DFT results

LuScMn4C4 in F222 / hybrid DFT (HSE06) / volume: 10.7 Å³/atom